Computed values

Formula & Symmetry & System & Theory & Result \\
\hline
InBH4 & F-43m & - & r²SCAN+rVV10 & average volume per atom 12.4 Å³ per atom \\
CaMg₃Rh₇P₆ & R-3m & - & r2SCAN & shear modulus 80 GPa; tensile modulus 204 GPa \\
HgVO₃ & P-1 & - & r²SCAN+rVV10 & bulk modulus K 62 GPa \\
BaY2Hf4Se12 & C2/m & - & r2SCAN & crystallographic density Dx 5.81 g/cm3; decomposition energy (negative if stable) 23 meV/atom; atomisation energy per atom 5.29 eV/atom \\
LiZnGeVN₄ & I-4 & - & HSE06 & calculated minimum direct energy gap 3.04 eV; calculated band gap in the presence of spin-orbit coupling 2.69 eV \\
Hf₆ReZn₅ & Cmmm & (021) face & PBEsol & surface energy γ 2.12 J/m^2 \\
Tl2Ir2O7 & Imma & - & r2SCAN & average volume per atom 12.3 Å³ per atom \\
Lu₃CuS₅ & P2/m & neutral S monovacancy, S-rich & r²SCAN+rVV10 & defect formation enthalpy ΔHf 3.03 eV \\